hexagonal Mn<sub>4</sub>FeZnN<sub>2</sub> [P-6m2]
functional: r2SCAN
Mn-3d N(E<sub>F</sub>) per eV per Mn atom: 0.43
Fe-3d N(E<sub>F</sub>) per eV per Fe atom: 0.77
Zn-3d N(E<sub>F</sub>) per eV per Zn atom: 0.009
N-2p N(E<sub>F</sub>) per eV per N atom: 0.12

monoclinic Rh<sub>2</sub>Cm<sub>5</sub>O<sub>12</sub> [C2/m]
functional: r2SCAN
Rh-4d N(E<sub>F</sub>) per eV per Rh atom: 0.90
N_6d(E<sub>F</sub>) of curium in states/(eV·Cm atom): 0.034
N_5f(E<sub>F</sub>) of curium in states/(eV·Cm atom): 0.37
O-2p N(E<sub>F</sub>) per eV per O atom: 0.23

monoclinic Sc<sub>5</sub>Mg<sub>5</sub>Ag<sub>2</sub> [C2/m]
functional: r2SCAN
Sc-3d N(E<sub>F</sub>) per eV per Sc atom: 1.50
Ag-4d N(E<sub>F</sub>) per eV per Ag atom: 0.052

tetragonal Sc<sub>2</sub>Mg<sub>2</sub>Hf [I4/mmm]
functional: r2SCAN
Sc-3d N(E<sub>F</sub>) per eV per Sc atom: 1.01
Hf-5d N(E<sub>F</sub>) per eV per Hf atom: 0.84

monoclinic HfTi<sub>5</sub>N<sub>5</sub> [C2/m]
functional: r2SCAN
Hf-5d N(E<sub>F</sub>) per eV per Hf atom: 0.19
Ti-3d N(E<sub>F</sub>) per eV per Ti atom: 0.94
N-2p N(E<sub>F</sub>) per eV per N atom: 0.086

orthorhombic Mg<sub>2</sub>IrZn [Cmcm]
functional: r2SCAN
Ir-5d N(E<sub>F</sub>) per eV per Ir atom: 0.26
Zn-3d N(E<sub>F</sub>) per eV per Zn atom: 0.006

orthorhombic Tl<sub>2</sub>BaIrO<sub>6</sub> [Pmn2<sub>1</sub>]
functional: r2SCAN
Tl-6s N(E<sub>F</sub>) per eV per Tl atom: 0.064
Tl-6p N(E<sub>F</sub>) per eV per Tl atom: 0.060
Ba-5d N(E<sub>F</sub>) per eV per Ba atom: 0.029
Ir-5d N(E<sub>F</sub>) per eV per Ir atom: 0.92
O-2p N(E<sub>F</sub>) per eV per O atom: 0.12

tetragonal FeNi<sub>2</sub>ZnN [P4/mmm]
functional: r2SCAN
Fe-3d N(E<sub>F</sub>) per eV per Fe atom: 0.44
Ni-3d N(E<sub>F</sub>) per eV per Ni atom: 0.51
Zn-3d N(E<sub>F</sub>) per eV per Zn atom: 0.007
N-2p N(E<sub>F</sub>) per eV per N atom: 0.15

hexagonal SrCo<sub>2</sub>Zn<sub>3</sub> [P6/mmm]
functional: r2SCAN
Sr-4d N(E<sub>F</sub>) per eV per Sr atom: 0.38
Co-3d N(E<sub>F</sub>) per eV per Co atom: 0.46
Zn-3d N(E<sub>F</sub>) per eV per Zn atom: 0.007

Co3Ru [I4/mmm]
functional: r2SCAN
Co-3d N(E<sub>F</sub>) per eV per Co atom: 0.65
Ru-4d N(E<sub>F</sub>) per eV per Ru atom: 0.70

rhombohedral Sc<sub>2</sub>Ni<sub>17</sub> [R-3m]
functional: r2SCAN
Sc-3d N(E<sub>F</sub>) per eV per Sc atom: 0.27
Ni-3d N(E<sub>F</sub>) per eV per Ni atom: 1.08

tetragonal Nb<sub>4</sub>N<sub>5</sub> [I4/m]
functional: r2SCAN
Nb-4d N(E<sub>F</sub>) per eV per Nb atom: 0.33
N-2p N(E<sub>F</sub>) per eV per N atom: 0.084